Crystal & Space group & Case & Method & Remark & Result \\
\hline
W–N bond cleavage in WO$_2$(OH)-NHWO$_2$OH (a cluster model of an oxidized tungsten nitride surface) by HF$_2$⁻ in aqueous solution & - & 3 additional explicit waters, etchant concentration 1 mol/L, via initial coordination of the entering group to the metal & ωB97M-V/C-PCM//B3LYP-D4 & this method missed its lab check; includes the metal's uptake of water; the metal may hold too few waters; forms with a further bridge, which can be much lower, were left out & Gibbs energy of the reactant complex relative to the separated reactants (25 °C) -88.2 kJ/mol; Gibbs energy of the first transition state relative to the separated reactants (W-F forms and H transfer, 25 °C) -72.2 kJ/mol; Gibbs energy of the intermediate relative to the separated reactants (with the bond whole and a new group other than water on the metal, 25 °C) -132.3 kJ/mol; Gibbs energy of the second transition state relative to the separated reactants (W-N breaks, 25 °C) -96.9 kJ/mol; Gibbs energy of the product complex relative to the separated reactants (25 °C) -214.8 kJ/mol \\
low-cristobalite SiO$_2$(101) (single-silanol coverage: 4.9 nm⁻²) & - & band of the rock of CH3 bonded to Si (mixed with the antisymmetric Si-C stretch of CH3 bonded to Si; the 3rd highest in wavenumber of 3 such; 2 modes per cell) at the reacting site before the step O-SiMe3* + Sn(NMe2)4 → O-Sn(NMe2)3* + SiMe3(NMe2) (earlier: SiMe3(NMe2) binds at O-H and loses NMe2 as HNMe2), in-plane cell area of 1.6 nm² & rev-vdW-DF2 & such values missed their lab check in r2SCAN+rVV10 & harmonic wavenumber (intensity-weighted mean) 670 cm-1 \\
amorphous indium-gallium oxide (3:1 In:Ga) & - & In atom (bonded to 6 O; 3.73 Å from the defect) at an O vacancy holding two H (charge 0; as two H on metals; the missing O was bonded to 4 In; nearest metals In at 2.2 Å, In at 2.2 Å, In at 2.2 Å, In at 2.4 Å and In at 3.7 Å) & r²SCAN & such values missed their lab check, which had only other elements; a learned potential made the glass & quadrupole coupling C_Q of ¹¹⁵In 108 MHz; field-gradient asymmetry η 0.37 \\
InP & - & Na$_{In}$ center, charge -1, spin 1/2, about C3v symmetry, nucleus: In with 4 P at 2.55 to 2.56 Å, 6.18 Å from the atom with the most spin, mean of 3 alike & DD-PBE0 on HSE06 geometries & the isotropic part lacks core polarization & isotropic ¹¹⁵In hyperfine coupling a -3.57 MHz; axial ¹¹⁵In hyperfine coupling b (A∥ = a + 2b) 4.08 MHz \\
thermal ALD of W on W(110) from WF6, then CH3CH2OH & - & doses: 10 Pa for 2 s then 100 Pa for 10 s, with 5 s purges & a mean-field microkinetic model on optB88-vdW//rev-vdW-DF2 (worse than guessing on published processes) & this model missed its lab check; no growth of W, with solid C favoured; that may be false, as this functional puts deposition too far uphill & net W growth per cycle (300 °C) 0.00 atoms/nm²; net W growth per cycle (400 °C) 0.00 atoms/nm² \\
BN & F-43m & C on B's site next to interstitial H, charge -2, atom: C with 1 H at 1.03 Å, 2 N at 1.47 Å and 1 B at 1.59 Å, part of the defect & HSE06 ΔSCF on r2SCAN geometries & such values missed their lab check & core-level C 1s binding-energy shift (relative to C on N's site at charge -1) 2.20 eV \\
single O atom inserted into amorphous Mo$_{36}$Si$_{18}$N$_{46}$ & - & averaged over the simulated samples & r2SCAN on a learned potential's geometries & a learned potential made the glass & mean hop length along the easiest endless path 1.2 Å \\
monoclinic HfO$_2$ & P2$_1$/c & Cu$_{i}$-In$_{Hf}$ pair, charge +2, atom: In with 7 O at 2.11 to 2.34 Å and 1 Cu at 2.56 Å, part of the defect & PBEsol ΔSCF on r2SCAN geometries & such values missed their lab check, which had only other elements & core-level In 3d binding-energy shift (relative to In on Hf's site at charge -1) 0.85 eV \\
CuI* → Cu* + I* on θ-CuAl$_2$(001) (Al-terminated) with 6.2 C$_2$H$_5$/nm² preadsorbed & - & in-plane cell area 1.46 nm² & harmonic transition-state theory on r2SCAN+rVV10//rev-vdW-DF2 & the same calculation in rev-vdW-DF2 missed its lab check on clean surfaces' barriers; the surface itself rearranges; the layer rearranges into a lower form than its reference; an adsorbed atom has sunk below the surface; the layer has a lower arrangement that the search missed; the barrier may be too high, as the path starts above the reactants' lowest state; the saddle has no imaginary mode on a rigid slab & log10 of the backward rate constant in s⁻¹ (300 °C, per site at unit coverages) 4.4 \\
HfZrO$_4$ & Pc & V$_{O}$-V$_{O}$ pair, first O site with 2 Hf and 1 Zr neighbours (average 2.11 Å), second O site with 2 Hf and 2 Zr neighbours (average 2.19 Å), total moment 0 μB in the +2 charge state and 1 μB in the +1 state & DD-r2SCAN & a lower electronic state was found; the host also self-traps holes; such values missed their lab check & vertical emission energy if radiative (hole capture at charge +1) 2.96 eV; vertical photoionization energy (hole release from charge +2) 5.42 eV \\
HF$_2$⁻-mediated Ga–O bond scission in the Ga$_2$O$_3$ model cluster GaCl$_2$(H$_2$O)-OGa(OH)$_2$(H$_2$O) in water & - & 3 additional explicit waters, etchant concentration 1 mol/L, via initial coordination of the entering group to the metal & ωB97M-V/SMD//B3LYP-D4 & this method missed its lab check; includes the metal's uptake of water; the metal may hold too few waters; forms with a further bridge, which can be much lower, were left out & Gibbs energy of the product complex relative to the separated reactants (25 °C) -13.7 kJ/mol \\
Mn diffusion along the coincidence interface of Cu(111) with C-terminated 3C-SiC(-1-1-1) & - & 13:9 supercell match, relative rotation 13.9°, with the strain (-1.4% and -1.4%) applied to SiC & PBEsol & the same calculation in r2SCAN missed its lab check; an idealized interface & energy of the substitutional Mn above the most stable state of Mn there 0.00 eV; energy of the pair of substitutional Mn and a vacancy on Cu sites above the most stable state of Mn there 0.61 eV \\